Formula	Symmetry	Case	Functional	Remark	Highest phonon wavenumber at q = 0 (without LO–TO splitting) [cm^-1]
FePtMn2	F-43m	-	SevenNet-0 (machine-learned potential)	without LO-TO splitting	212
Al₂NP	No. 160	+1.5% biaxial strain in the (0001) plane	revPBE	without LO-TO splitting	621
LiZnC12	P6/mmm	-	GFN1-xTB (tight binding)	without LO-TO splitting	1431
LiNi6P4	P-6m2	-	SevenNet-0 (machine-learned potential)	without LO-TO splitting	367